| Crystal | Space group | System | Theory | Remark | E_vac − E_VBM [eV] | experimental value |
|---|---|---|---|---|---|---|
| monoclinic ordered SnS1.5Se0.5 | Pm | two-dimensional crystal, 2 layers | PBE+D3 | doubtful | 6.4 | - |
| trigonal ordered Cd0.5Hg0.5S (11-20) | P3m1 | 6.3 Å film | RPBE | - | 5.9 | - |
| MgZnSe2 | - | (11-20) film, about 8 Å thick ({110} on the underlying cubic axes) | DFT (PBEsol) | - | 6.0 | - |
| zincblende gallium antimonide (110) | - | 6.5 Å film | LAK | - | 4.6 | ionisation energy 4.76 eV (single crystal, (110) face, photoelectric threshold) |
| dreyerite (bismuth vanadate) | - | (110) slab, 5.2 Å film | PBE+U | - | 7.6 | - |
| wurtzite gallium arsenide (10-10) | P63mc | 13.8 Å film | PBE+D3(BJ) | - | 4.7 | GaAs (F-43m): ionisation energy 5.47 eV (vacuum-cleaved surface) |
| orthorhombic ordered K0.6Na0.4Cl (100) | Immm | 8.3 Å film | DFT-LDA | - | 5.7 | - |
| rhombohedral NaInSe2 (11-20) | R-3m | 7.9 Å film | HSE06@PBE | - | 6.0 | - |
| ordered Hf0.75Ti0.25S2 | - | two-dimensional crystal | HSE06 hybrid DFT | - | 6.8 | - |
| rhombohedral Zn2PI | R3m | two-dimensional crystal, 3 layers | HSE06+D3(BJ) | doubtful | 4.5 | - |
| trigonal InAlAsSb (11-20) | P3m1 | 8.5 Å film | DFT-LDA | - | 5.1 | - |
| rhombohedral ScGeSbTe4 | R3m | two-dimensional crystal, 1 layer | LDA+SOC | doubtful | 5.0 | - |